Calculated properties

HSE06 hybrid DFT run on monoclinic SnAgPd₄(100) slab (C2/m), 8.4 Å thick layer (remark: doubtful: it includes the strain energy of another functional's geometry) finished: specific surface energy = 1.30 J/m²
DFT (PBEsol) run on In2AsBi (I-42d), (110) surface, 6.9 Å film finished: specific surface energy = 0.45 J/m²
HSE06 hybrid DFT run on tetragonal Nb₅Te₄(110) slab (I4/m), 14.5 Å thick layer (remark: doubtful: it includes the strain energy of another functional's geometry) finished: specific surface energy = 0.35 J/m²
BEEF-vdW run on rhombohedral Pt₃Rh(11-20) slab (R-3m), 12.4 Å thick layer (remark: doubtful: it includes the strain energy of another functional's geometry) finished: specific surface energy = 1.98 J/m²
PET-OMat-S (machine-learned potential) run on KCrS2 (P-3m1), (11-20) surface, 7.2 Å film finished: specific surface energy = 0.47 J/m²
SG4 run on tetragonal AlIr₂NbCa(100) slab (I-4m2), 8.3 Å thick layer (remark: doubtful: it includes the strain energy of another functional's geometry) finished: specific surface energy = 1.78 J/m²
PET-MAD-S 1.6 (machine-learned potential) run on tetragonal RhCa₂(101) slab (I4/mcm), 11.5 Å thick layer finished: specific surface energy = 0.75 J/m²
AM05 run on trigonal V₅Nb(10-10) slab (P-3m1), 3.7 Å thick layer (remark: doubtful: it includes the strain energy of another functional's geometry) finished: specific surface energy = 3.07 J/m²
r²SCAN+rVV10 run on monoclinic In₂Au₃Pd₄(001) slab (C2/m), 8.3 Å thick layer (remark: doubtful: it includes the strain energy of another functional's geometry) finished: specific surface energy = 1.53 J/m²
r²SCAN-L run on TiMoSi4 (C2/m), (100) surface, 13.5 Å film (remark: doubtful: it includes the strain energy of another functional's geometry) finished: specific surface energy = 1.20 J/m²
HSE06 hybrid DFT run on 3R-AlCuO₂(11-20) slab, 10.0 Å thick layer finished: specific surface energy = 1.34 J/m²
HSEsol run on orthorhombic In₂RhMg(001) slab (Cmcm), 4.2 Å thick layer (remark: doubtful: it includes the strain energy of another functional's geometry) finished: specific surface energy = 1.22 J/m²